crystal & space group & case & theory & result \\
\hline
palladium diarsenide & Pa-3 & S dopant on an As site, S doping level: 12.5% & DFT-r2SCAN & electronic DOS in a window of about ±0.4 eV centered on the Fermi energy 0.291 states/eV per atom \\
GaAlNAs & Pm & - & DFT-PBEsol & electronic DOS in a window of about ±0.4 eV centered on the Fermi energy 0.057 states/eV per atom; Hill shear modulus 57.62 GPa; polycrystalline Young's modulus (Hill) 147.5 GPa; Voigt-Reuss-Hill Poisson ratio ν_VRH 0.280; Vickers hardness predicted by an empirical model 8.700 GPa \\
T2-V5B2Si & - & Cl dopant on a B site, Cl doping level: 12.5% & DFT (LDA) & electronic DOS in a window of about ±0.4 eV centered on the Fermi energy 0.445 states/eV per atom \\
CoNiGe2 & Pmc2_1 & Fe dopant on a Co site, +2% biaxial strain in the (100) plane (indexed on the ordered cell), 25% Fe doping & DFT-r2SCAN & electronic DOS in a window of about ±0.4 eV centered on the Fermi energy 0.395 states/eV per atom; degree of spin polarisation around EF -21.47 %; cell spin magnetic moment 2.995 μB; maximum spin magnetic moment on a single atom 1.665 μB \\
Hf2ZrN2 & P2/m & - & PW91 & electronic DOS in a window of about ±0.4 eV centered on the Fermi energy 0.426 states/eV per atom \\
RhCo & P-6m2 & neutral Rh vacancy, +2% biaxial strain in the (0001) plane, 36-atom supercell & DFT-r2SCAN & electronic DOS in a window of about ±0.4 eV centered on the Fermi energy 0.875 states/eV per atom; degree of spin polarisation around EF -45.07 %; cell spin magnetic moment 49.4 μB; maximum spin magnetic moment on a single atom 2.181 μB \\
Ti3VSi4 & Pmmm & Mn dopant on a Ti site (site 2 of 3), Mn doping level: 16.7% & DFT-PBEsol & electronic DOS in a window of about ±0.4 eV centered on the Fermi energy 0.696 states/eV per atom; degree of spin polarisation around EF 5.21 %; maximum spin magnetic moment on a single atom 1.890 μB \\
SnPbSi4Ge6 & C222 & - & DFT-PBE & electronic DOS in a window of about ±0.4 eV centered on the Fermi energy 0.083 states/eV per atom; ΔH_mix relative to SnSi2Ge3 (I-4m2) and PbSi2Ge3 (I-4m2) 1.658 meV per atom \\
Nb2CN & Imm2 & O substituting for N, 1 in 8 & DFT-r2SCAN & electronic DOS in a window of about ±0.4 eV centered on the Fermi energy 0.446 states/eV per atom \\
InAlNSb & P3m1 & neutral Sb-on-Al antisite, 36-atom cell & r²SCAN+rVV10 & electronic DOS in a window of about ±0.4 eV centered on the Fermi energy 0.232 states/eV per atom \\
rock-salt TiC & Fm-3m & Bi substituting for Ti, 1 in 16 & DFT-PBEsol & electronic DOS in a window of about ±0.4 eV centered on the Fermi energy 0.226 states/eV per atom \\
A15 trivanadium silicide & - & - & DFT (LDA) & electronic DOS in a window of about ±0.4 eV centered on the Fermi energy 1.288 states/eV per atom \\